Computed values

| Crystal | Space group | System | Theory | Remark | Result |
|---|---|---|---|---|---|
| Nb2W4Mo3 | P-3m1 | neutral niobium-on-molybdenum antisite defect (next to 8 W), simulation box of 36 atoms | DFT-r2SCAN | - | DOS near EF (about ±0.4 eV) 0.452 states/eV per atom |
| L12 FePt3 | - | platinum-site scandium, site fraction 1/24 | BEEF-vdW | not the ground state | DOS near EF (about ±0.4 eV) 0.989 states/eV per atom; spin polarization near the Fermi level -43.50 %; maximum atom-resolved spin moment 3.155 Bohr magnetons |
| CaTi4O8 | R-3m | oxygen-site nitrogen (site 2 of 2), with 12.5% nitrogen | AM05+U | - | DOS near EF (about ±0.4 eV) 0.369 states/eV per atom |
| Zr2PbC MAX phase | - | - | DFT-PBEsol | - | DOS near EF (about ±0.4 eV) 0.423 states/eV per atom |
| Co5Ag3 | P3m1 | silver-site gold (site 2 of 3), with 16.7% gold | r²SCAN+SOC | - | DOS near EF (about ±0.4 eV) 0.733 states/eV per atom; total spin magnetic moment of the cell 18.79 Bohr magnetons; maximum atom-resolved spin moment 2.055 Bohr magnetons; magnitude of the largest atomic orbital magnetic moment 0.106 Bohr magnetons |
| Sc7TiMo2Al6 | C2 | - | DFT-r2SCAN | doubtful: the average over energy may be far from the value at the Fermi level itself, and can even change the other way | DOS near EF (about ±0.4 eV) 0.446 states/eV per atom |
| Li2MgIr | P-43m | magnesium-site manganese (next to 4 Ir, 4 Li and 6 Mg), site fraction 1/8 | DFT-PBEsol | - | DOS near EF (about ±0.4 eV) 0.391 states/eV per atom; spin polarization near the Fermi level 12.56 %; total spin magnetic moment of the cell 3.623 Bohr magnetons; maximum atom-resolved spin moment 3.235 Bohr magnetons |
| Ta2Te3 | - | isolated sheet | DFT-r2SCAN | doubtful | DOS near EF (about ±0.4 eV) 0.346 states/eV per atom |
| Sc6P3As2Sb | P-1 | Mg substituting for Sc (next to 2 As, 3 P and 1 Sb), 1 in 18 | DFT-r2SCAN | - | DOS near EF (about ±0.4 eV) 0.166 states/eV per atom |
| Cs3Bi2 | C2/c | - | HSE12s+SOC | - | DOS near EF (about ±0.4 eV) 0.492 states/eV per atom |
| Co3Si | P63/mmc | - | DFT (LDA) | - | DOS near EF (about ±0.4 eV) 1.390 states/eV per atom |
| MgHfNi4 | F-43m | neutral hafnium-on-magnesium antisite defect, simulation box of 24 atoms | r²SCAN+rVV10 | - | DOS near EF (about ±0.4 eV) 0.719 states/eV per atom |
| Pd4Cu3As | I4/mmm | arsenic-site germanium, site fraction 1/4 | N12 | - | DOS near EF (about ±0.4 eV) 0.383 states/eV per atom |
| TlInCuCl2Br2 | Cmcm | - | DFT-r2SCAN | - | DOS near EF (about ±0.4 eV) 0.417 states/eV per atom |
| Nb4O5 | P42/nmc | Se substituting for O (site 1 of 2), 1 in 20 | DFT-HSE06 | - | DOS near EF (about ±0.4 eV) 0.181 states/eV per atom |
| ZrNbAlC | P63mc | aluminum-site gallium, site fraction 1/8 | DFT-HSE06 | - | DOS near EF (about ±0.4 eV) 0.265 states/eV per atom |
| NbW3S6Te2 | Cm | neutral sulfur vacancy (site 3 of 6), simulation box of 24 atoms | HSE06+D3(BJ) | doubtful: the average over energy may be far from the value at the Fermi level itself, and can even change the other way | DOS near EF (about ±0.4 eV) 0.097 states/eV per atom |
| Ir2Co | C2/m | - | DFT-HSE06 | - | DOS near EF (about ±0.4 eV) 0.611 states/eV per atom; spin polarization near the Fermi level -2.87 %; maximum atom-resolved spin moment 2.304 Bohr magnetons |
| MnFeSi2 | Fm-3m | manganese-site copper, site fraction 1/8 | DFT-PBEsol | - | DOS near EF (about ±0.4 eV) 0.651 states/eV per atom |
| Mg2RhGa | P63/mmc | Pb substituting for Ga, 1 in 8 | DFT (LDA) | - | DOS near EF (about ±0.4 eV) 0.520 states/eV per atom |
| Ti4GeN3 | P63/mmc | germanium-site indium, with 25% indium | DFT-PBEsol | - | DOS near EF (about ±0.4 eV) 0.419 states/eV per atom |
| BaIrGa6 | P4/mmm | barium-site lanthanum, site fraction 1/4 | DFT-r2SCAN | - | DOS near EF (about ±0.4 eV) 0.359 states/eV per atom |
| HfTiSb | P4/nmm | antimony-site bismuth, site fraction 1/8 | r²SCAN+SOC | - | DOS near EF (about ±0.4 eV) 0.586 states/eV per atom |
| Ta2Ni3Zn | P63/mmc | tantalum-site tungsten, site fraction 1/12 | DFT-r2SCAN | - | DOS near EF (about ±0.4 eV) 1.029 states/eV per atom |